Q: What does MN15 give for the lead magnesium sulfide PbMgS2 (I-42d)?
A: The calculated smallest direct gap is 3.625 eV.

Task: estimate the PBEsol result for stannite Cu2ZnSiTe4 (I-42m) (+3% uniaxial strain along [110], other dimensions held).
Answer: energy relative to the unstrained cell 5.977 meV/atom and uniaxial stress, positive in tension 2.723 GPa

Q: What does MACE-MPA-0 (machine-learned potential) give for Ta2RuPt (Cmmm) (+1.6% uniaxial strain along [001]) (remark: doubtful)?
A: The energy relative to the unstrained cell is 1.839 meV/atom and the uniaxial stress, positive in tension is 2.314 GPa.

Q: What does SevenNet-l3i5 (machine-learned potential) give for TaPd (P4/mmm)?
A: The volume is 16.5 Å³/atom.

Task: estimate the r2SCAN result for BaMg2LaFe (P4/mmm) (+2% biaxial strain in the (001) plane).
Answer: volume 29.3 Å³/atom

Q: What does LDA (VWN) give for LaY5Sb6 (C2/m) (+4.5% shear strain between [100] and [010])?
A: The calculated band gap is 0.00 eV.

Q: What does PET-OMAD-S (machine-learned potential) give for Ge2Te (Cmcm) (remark: doubtful: it includes the strain energy of another functional's geometry)?
A: The formation energy is 0.04 eV/atom.

Q: What does PBEsol give for the zirconium nickel silicide ZrNi3Si2 (C2/m)?
A: The formation energy is -0.83 eV/atom.